Computed values

Calculations on Cl_O in amorphous In-Ga-Zn-O (In:Ga:Zn = 2:1:1) (mean over sites, Fermi level at the conduction band minimum, against ½Cl2 and ½O2) with hybrid DFT (HSE06) (remark: a learned potential made the glass; not checked against measurements) yield a formation energy (charge +1) of 2.00 eV. With r²SCAN+rVV10//rev-vdW-DF2, we obtain for CH2C(O)CHC(CH2)O/Mo(321) (remark: the same calculation in rev-vdW-DF2 missed its lab check) a formation energy (against CH4(g), H2O(g) and H2(g)) of 2.80 eV. Calculations on CHCCC surface species on an Al3Ta(110) slab with aluminum termination with r²SCAN+rVV10//rev-vdW-DF2 (remark: the same calculation in rev-vdW-DF2 missed its lab check) yield a formation energy (against CH4(g) and H2(g)) of 7.45 eV. With optB88-vdW//rev-vdW-DF2, we obtain for Ru(cyclo[CH2CHCHCHCHCH])(PhEt) adsorbed on Ru(0001) (PhEt: ethylbenzene) (remark: the same calculation in rev-vdW-DF2 missed its lab check) a formation energy (against Ru(s), CH4(g) and H2(g)) of 11.56 eV. With RPBE//rev-vdW-DF2, we obtain for Ni(CH3NC(CH3)NCH2) adsorbed on Ni(111) (remark: the same calculation in rev-vdW-DF2 missed its lab check) a formation energy (against Ni(s), CH4(g), NH3(g) and H2(g)) of 6.43 eV. With RPBE, we obtain for the surface vacancy on fcc Al(331) (ideal cut) (remark: not checked against measurements) a formation energy (against the bulk) of 0.11 eV. Calculations on interstitial O atom in the vicinity of the a-HfO2/a-SiO2 interface (2.2 Å into the amorphous SiO2 from interface 2, bonded to 1 O + 1 Si at charge 0, bonded to 1 Hf + 1 Si at charge -2, Fermi level at the VBM of amorphous HfO2, against O2 molecules) with DFT (r2SCAN) (remark: one site in one model; includes a wider rearrangement of the stack; the defect moves or rebonds away from this site; not converged with the cell's size; not checked against measurements) yield a formation energy (charge -1) of 1.67 eV. With HSE06 (relaxed in HSE06), we obtain for an interstitially incorporated O2 molecule in amorphous InGaZnO4 prepared by melt quenching at 270 K/ps (at a site beside a void where it rests at charge 0 as a triplet O2 molecule, with O bonded to no metal, and O bonded to no metal, Fermi level at the conduction band minimum, against O2 gas) (remark: a learned potential made the glass; not checked against measurements, and a related check on crystals missed; without dispersion; one site in one model; includes a lasting rearrangement of the glass) a formation energy (charge -1) of 0.22 eV. With DFT (r2SCAN), we obtain for a neutral Si vacancy (V_Si) in tantalum disilicide (TaSi2) (P6222, hexagonal) (rich limits set by the pure elements or spontaneous vacancies, ignoring other compounds) (remark: not checked against measurements) a formation energy (Ta-rich) of 1.30 eV and a formation energy (Si-rich) of 1.99 eV. With rev-vdW-DF2, we obtain for atomic Ni adsorbed on Al/Ni-terminated NiAl(110) precovered with 12.8 Al per nm² (0.94 nm² cell) (remark: this method missed its lab check on clean surfaces) a formation energy (against Ni(s)) of -1.11 eV and a change in adsorption energy from the clean surface (positive if weaker) of -2.07 eV. With rev-vdW-DF2, we obtain for CCHCHCC/β-Mo2N(001) (mixed Mo/N termination) (remark: this method missed its lab check) a formation energy (against CH4(g) and H2(g)) of 5.24 eV. With rev-vdW-DF2, we obtain for star-C4 adsorbed on Al/Ir-terminated IrAl(110) (star-C4: three bare carbon atoms around a fourth) (remark: this method missed its lab check) a formation energy (against CH4(g) and H2(g)) of 9.22 eV. Calculations on CHCHCHCHCHCH on the γ-TiAl(110) surface terminated by Al with RPBE//rev-vdW-DF2 (remark: the same calculation in rev-vdW-DF2 missed its lab check) yield a formation energy (against CH4(g) and H2(g)) of 8.50 eV. With optB88-vdW//rev-vdW-DF2, we obtain for CHCHCCHCHO/Cu(111) (remark: the same calculation in rev-vdW-DF2 missed its lab check) a formation energy (against CH4(g), H2O(g) and H2(g)) of 7.24 eV. With DFT (PBEsol), we obtain for the surface vacancy on fcc Rh(110) (ideal cut) (remark: not checked against measurements) a formation energy (against the bulk) of 0.57 eV. Calculations on interstitial fluorine in amorphous indium gallium zinc oxide (In:Ga:Zn = 10:1:1) (at a site where it rests at charge -1 as a fluoride ion, with F bonded to In at 2.07 Å, In at 2.21 Å, Fermi level at the conduction band minimum, against ½F2) with DD-PBE0 (remark: a learned potential made the glass; not checked against measurements; one site in one model) yield a formation energy (charge -1) of -3.31 eV. With r²SCAN+rVV10//rev-vdW-DF2, we obtain for MoCl2 adsorbed on Mo/Si-terminated tetragonal MoSi2(110) (remark: the same calculation in rev-vdW-DF2 missed its lab check) a formation energy (against Mo(s), HCl(g) and H2(g)) of -2.61 eV. Calculations on cyclo[CH(SiI2)CHCHCHCH]* on Ni/Si-terminated NiSi(111) with rev-vdW-DF2 (remark: this method missed its lab check) yield a formation energy (against HI(g), SiH4(g), CH4(g) and H2(g)) of 1.78 eV. Calculations on oxygen vacancy near the a-Al2O3/a-InGaZn4O7 interface (3.9 Å into the amorphous Al2O3 from interface 2, at a site bonded to 4 Al, Fermi level at the VBM of amorphous InGaZn4O7, against O2 molecules) with HISS (remark: one site in one model; a nearby site is lower; a lower state of another sort isn't counted; a lower structure may be missing; not checked against measurements) yield a formation energy (charge +2) of -2.30 eV. Calculations on NH2 on NH-precovered Ir(211) (9.1 NH/nm²) (1.09 nm² cell) with optB88-vdW//rev-vdW-DF2 (remark: the same calculation in rev-vdW-DF2 missed its lab check on clean surfaces; the layer rearranges into a higher form than its reference, and a lower one may exist) yield a formation energy (against NH3(g) and H2(g)) of -0.15 eV and a change in adsorption energy from the clean surface (positive if weaker) of 1.14 eV. With optB88-vdW//rev-vdW-DF2, we obtain for CH3CHCH3 adsorbate on the silicon-terminated (112) face of tetragonal-phase WSi2 (remark: the same calculation in rev-vdW-DF2 missed its lab check) a formation energy (against CH4(g) and H2(g)) of 0.66 eV. Calculations on interstitial chlorine in amorphous indium gallium zinc oxide (In:Ga:Zn = 4:1:1) (at a site where it rests at charge -1 as a chloride ion, with Cl bonded to Zn at 2.47 Å, In at 2.49 Å, In at 2.75 Å, In at 2.96 Å, Fermi level at the conduction band minimum, against ½Cl2) with DD-PBE0 (remark: a learned potential made the glass; not checked against measurements; one site in one model) yield a formation energy (charge -1) of -0.32 eV. Calculations on CH3NCH adsorbed on the (131) surface of C54-phase TiSi2 with mixed Si/Ti termination (lattice parameters a < b < c) with r²SCAN+rVV10//rev-vdW-DF2 (remark: the same calculation in rev-vdW-DF2 missed its lab check) yield a formation energy (against CH4(g), NH3(g) and H2(g)) of 1.50 eV. With DFT (r2SCAN), we obtain for a near-interfacial C atom occupying one Si site in a stack of SiO2 on the polar planes of 4H-SiC (0.8 Å into the 4H-SiC from interface 1, the Si face, (0001), of 4H-SiC against SiO2, at a site bonded to 3 C + 1 O, Fermi level at the VBM of 4H-SiC, against graphite and Si) (remark: one site in one model; includes a wider rearrangement of the stack; not checked against measurements) a formation energy (charge +2) of 4.56 eV. With rev-vdW-DF2, we obtain for CH3N(C)CH2CNCH/Co(0001) (remark: this method missed its lab check) a formation energy (against CH4(g), NH3(g) and H2(g)) of 6.38 eV. Calculations on F on O's site in amorphous In-Zn oxide (In:Zn = 1:3) (at an O site originally bonded to Zn at 1.99 Å, Zn at 2.02 Å, In at 2.13 Å, In at 2.30 Å, Fermi level at the conduction band minimum, against ½F2 and ½O2) with DD-PBE0 (remark: a learned potential made the glass; not checked against measurements; one site in one model) yield a formation energy (charge +1) of -0.34 eV and a formation energy (charge -1) of 0.54 eV. Calculations on SiBrCl/TiSi(210) (Si termination, lattice parameters b < c < a) with RPBE//rev-vdW-DF2 (remark: the same calculation in rev-vdW-DF2 missed its lab check) yield a formation energy (against HCl(g), SiH4(g), HBr(g) and H2(g)) of -1.66 eV. Calculations on N_O in a-Ga2O3 (at an O site originally bonded to Ga at 1.86 Å, Ga at 1.86 Å, Ga at 1.91 Å, Fermi level at the conduction band minimum, against ½N2 and ½O2) with DFT (r2SCAN) (remark: a learned potential made the glass; not checked against measurements, and a related check on crystals missed; a single hole may be bound too weakly; one site in one model) yield a formation energy (charge 0) of 4.89 eV. With rev-vdW-DF2, we obtain for adsorbed cyclo[C(CH2CH3)CH2CH2CHCH] on the Si-terminated CoSi2(111) surface (remark: this method missed its lab check) a formation energy (against CH4(g) and H2(g)) of 5.43 eV. With HISS, we obtain for interstitial O in amorphous In-Ga-Zn oxide (In:Ga:Zn = 1:3:6) (at a site where it rests at charge 0 as a peroxide ion, with O bonded to Zn at 1.92 Å, Zn at 1.95 Å, Zn at 2.24 Å, and O bonded to Zn at 1.98 Å, Zn at 2.10 Å, Fermi level at the conduction band minimum, against ½O2) (remark: a learned potential made the glass; not checked against measurements, and a related check on crystals missed; a single hole may be bound too weakly; one site in one model; includes a lasting rearrangement of the glass) a formation energy (charge -1) of 0.28 eV. Calculations on Mo(CH3NCH2)(N(CH3)2)3 adsorbed on Si-terminated Mo3Si(110) with optB88-vdW//rev-vdW-DF2 (remark: the same calculation in rev-vdW-DF2 missed its lab check) yield a formation energy (against Mo(s), CH4(g), NH3(g) and H2(g)) of 5.90 eV. Calculations on N on O's site in amorphous Ga-Zn oxide (Ga:Zn = 2:1) (at an O site originally bonded to Ga at 1.86 Å, Ga at 1.92 Å, Ga at 2.02 Å, Fermi level at the conduction band minimum, against ½N2 and ½O2) with hybrid DFT (HSE06) (remark: a learned potential made the glass; not checked against measurements, and a related check on crystals missed; one site in one model; includes a lasting rearrangement of the glass) yield a formation energy (charge +1) of 6.19 eV.